First-principles data

formula, space group, system, theory, remark, vacuum work function [eV]
SnCa₃, "P6₃/mmc, No. 194", "(10-10)-oriented surface, 12.3 Å thick", HSE06, -, 2.91
ZnMn₂V, "P4/mmm, No. 123", "(110)-oriented surface, 6.2 Å thick", EV93, doubtful, 4.36
CoTi₂, "I4/mmm, No. 139", "(110)-oriented surface, 10.4 Å thick", r2SCAN, doubtful, 3.99
Hg₂Yb, -, "thin film exposing the (11-20) face, thickness ≈ 10 Å, Au substituted for the outermost Hg", r2SCAN, -, 3.72
YPd2Sn, Fm-3m, "(110) surface, 7.1 Å film", mBEEF, -, 3.70
CrAu8Ag2, P-1, "(001) surface, 15.1 Å film", PBEsol, not the ground state, 4.94
GaZnNi₄Hf₂, -, "thin film exposing the (10-10) face, thickness ≈ 10 Å, Pd substituted for the outermost Ni", HSE06, -, 3.83
Sn₄PbSe₅, "C2/m, No. 12", "(100)-oriented surface, 18.3 Å thick", LDA, "doubtful: the cells may differ in a second way, such as a distortion that only some of them made, so their differences needn't come from the stated change", 4.79
Ag₄SrGe₂, "Cmmm, No. 65", "(100)-oriented surface, 6.6 Å thick", PBEsol, -, 4.00
La₆C₂N, "C2/m, No. 12", "(010)-oriented surface, 5.5 Å thick", PBEsol, -, 2.58
IrSc₂Mg, "P4/mmm, No. 123", "(110)-oriented surface, 8.8 Å thick", HSE03, -, 3.63
Pd₂YSi₂, "I4/mmm, No. 139", "(100)-oriented surface, 6.1 Å thick", HSE06, -, 4.25
AlZnNi₄, "C2/m, No. 12", "(100)-oriented surface, 11.5 Å thick", r2SCAN, -, 4.40
Ir3Pt, R-3m, "(11-20) surface, 8.2 Å film", LDA, -, 4.95
GaZn₃Cu, "Cmcm, No. 63", "(010)-oriented surface, 11.5 Å thick", HSE06, -, 4.00
CaCoMnGe2, I-4m2, "(100) surface, 5.9 Å film", GAM, doubtful, 3.61